Computed values

compound	functional	remark	transition-state energy relative to the adsorbed reactant [eV]
loss of one I atom from adsorbed SiH2I to the Mo(321) surface, leaving SiH2* and I*	RPBE//rev-vdW-DF2	the saddle is mainly another motion than the bond's breaking	0.27
breakdown of CCCCC already adsorbed on ruthenium (0001) into CCC* and C2*	rev-vdW-DF2	this method missed its lab check; the barrier may be too low, as DFT didn't follow the whole path	1.20